Compound & Symmetry & Theory & Remark & Formation energy [eV/atom] \\
\hline
monoclinic Sc$_{2}$Al$_{2}$Na$_{4}$Te$_{5}$Se$_{3}$ & No. 8 & vdW-DF2 & doubtful: it includes the strain energy of another functional's geometry & -1.0 \\